{"formula": "Cr2UWO8", "sg": "P2", "xc": "DFT-r2SCAN", "energy of formation [eV per atom]": -2.6}
{"formula": "rhombohedral PO2", "sg": "R3m, No. 160", "xc": "DFT-PBE", "energy of formation [eV per atom]": -1.8}